DFT results

GeAsTe₃ [P3̄1m], free carriers (electrons) by r2SCAN+SOC (remark: The undoped crystal's own electrons and holes change the coefficient by 10 μV/K or more up to 10¹⁸ per cm³ at 600 K and up to 10¹⁹ at 900 K, and the second set's often at heavier doping and lower temperature too. Those values hang on the gap, and on giving electrons and holes the same relaxation time. r2SCAN usually makes a gap too narrow. HSE06 gives these bands a gap of 0.53 eV) → Seebeck coefficient (1e+18 cm⁻³ doping, 300 K) -258 uV/K, Seebeck coefficient (1e+19 cm⁻³ doping, 300 K) -141 uV/K, Seebeck coefficient (1e+20 cm⁻³ doping, 300 K) -64 uV/K, Seebeck coefficient (1e+21 cm⁻³ doping, 300 K) -39 uV/K
ordered Ba₀.₅Sr₀.₅AgP [P3̄m1], p-type conduction by HSE06+SOC → Seebeck coefficient (1e+18 cm⁻³ doping, 300 K) 382 uV/K, Seebeck coefficient (1e+19 cm⁻³ doping, 300 K) 196 uV/K, Seebeck coefficient (1e+20 cm⁻³ doping, 300 K) 60 uV/K
Ba₂LaBiO₆ [C2/m], p-type conduction by r2SCAN+SOC → Seebeck coefficient (1e+18 cm⁻³ doping, 300 K) 701 uV/K, Seebeck coefficient (1e+19 cm⁻³ doping, 300 K) 503 uV/K, Seebeck coefficient (1e+20 cm⁻³ doping, 300 K) 312 uV/K, Seebeck coefficient (1e+21 cm⁻³ doping, 300 K) 152 uV/K
Ba₃Ta₂S₈ [P2/m], p-type conduction by r2SCAN+SOC (remark: The undoped crystal's own electrons and holes change the coefficient by 10 μV/K or more up to 10¹⁸ per cm³ at 900 K, and the second set's often at heavier doping and lower temperature too. Those values hang on the gap, and on giving electrons and holes the same relaxation time. r2SCAN usually makes a gap too narrow. HSE06 gives these bands a gap of 1.36 eV) → Seebeck coefficient (1e+18 cm⁻³ doping, 300 K) 495 uV/K, Seebeck coefficient (1e+19 cm⁻³ doping, 300 K) 299 uV/K, Seebeck coefficient (1e+20 cm⁻³ doping, 300 K) 121 uV/K, Seebeck coefficient (1e+21 cm⁻³ doping, 300 K) 39 uV/K
CaSiTeO₆ [P312], p-type conduction by r2SCAN+SOC (remark: The holes are so heavy that they may hop rather than move in bands, which the calculation assumes) → Seebeck coefficient (1e+18 cm⁻³ doping, 300 K) 817 uV/K, Seebeck coefficient (1e+19 cm⁻³ doping, 300 K) 618 uV/K, Seebeck coefficient (1e+20 cm⁻³ doping, 300 K) 420 uV/K, Seebeck coefficient (1e+21 cm⁻³ doping, 300 K) 225 uV/K
ZnS [P3m1], holes by HSE06+SOC → Seebeck coefficient (1e+18 cm⁻³ doping, 300 K) 540 uV/K, Seebeck coefficient (1e+19 cm⁻³ doping, 300 K) 344 uV/K, Seebeck coefficient (1e+20 cm⁻³ doping, 300 K) 174 uV/K, Seebeck coefficient (1e+21 cm⁻³ doping, 300 K) 65 uV/K
YMgGa [P6̄2m], free carriers (electrons) by r2SCAN+SOC (remark: The undoped crystal's own electrons and holes change the coefficient by 10 μV/K or more up to 10²¹ per cm³ at 300 K, up to 10²¹ at 600 K and up to 10²¹ at 900 K, and the second set's often at heavier doping and lower temperature too. Those values hang on the overlap, and on giving electrons and holes the same relaxation time. r2SCAN can close a real gap. HSE06 gives these bands no gap) → Seebeck coefficient (1e+18 cm⁻³ doping, 300 K) -16 uV/K, Seebeck coefficient (1e+19 cm⁻³ doping, 300 K) -16 uV/K, Seebeck coefficient (1e+20 cm⁻³ doping, 300 K) -18 uV/K, Seebeck coefficient (1e+21 cm⁻³ doping, 300 K) -31 uV/K
Y₂Mo₄O₁₅ [P2₁/c], p-type conduction by HSE06+SOC (remark: The holes are so heavy that they may hop rather than move in bands, which the calculation assumes) → Seebeck coefficient (1e+18 cm⁻³ doping, 300 K) 734 uV/K, Seebeck coefficient (1e+19 cm⁻³ doping, 300 K) 536 uV/K, Seebeck coefficient (1e+20 cm⁻³ doping, 300 K) 337 uV/K, Seebeck coefficient (1e+21 cm⁻³ doping, 300 K) 140 uV/K
ZnAl₂Se₃S [P1], p-type conduction by HSE06+SOC → Seebeck coefficient (1e+18 cm⁻³ doping, 300 K) 601 uV/K, Seebeck coefficient (1e+19 cm⁻³ doping, 300 K) 407 uV/K, Seebeck coefficient (1e+20 cm⁻³ doping, 300 K) 239 uV/K, Seebeck coefficient (1e+21 cm⁻³ doping, 300 K) 103 uV/K
Bi₂MgF₁₂ [P1̄], free carriers (electrons) by r2SCAN+SOC → Seebeck coefficient (1e+18 cm⁻³ doping, 300 K) -488 uV/K, Seebeck coefficient (1e+19 cm⁻³ doping, 300 K) -292 uV/K, Seebeck coefficient (1e+20 cm⁻³ doping, 300 K) -120 uV/K, Seebeck coefficient (1e+21 cm⁻³ doping, 300 K) -29 uV/K
Ba₂MgAsP [Cmc2₁], p-type conduction by HSE06+SOC → Seebeck coefficient (1e+18 cm⁻³ doping, 300 K) 463 uV/K, Seebeck coefficient (1e+19 cm⁻³ doping, 300 K) 272 uV/K, Seebeck coefficient (1e+20 cm⁻³ doping, 300 K) 127 uV/K, Seebeck coefficient (1e+21 cm⁻³ doping, 300 K) 58 uV/K
Ge₂P₂S₆ [Pc], p-type conduction by HSE06+SOC → Seebeck coefficient (1e+18 cm⁻³ doping, 300 K) 586 uV/K, Seebeck coefficient (1e+19 cm⁻³ doping, 300 K) 390 uV/K, Seebeck coefficient (1e+20 cm⁻³ doping, 300 K) 209 uV/K, Seebeck coefficient (1e+21 cm⁻³ doping, 300 K) 88 uV/K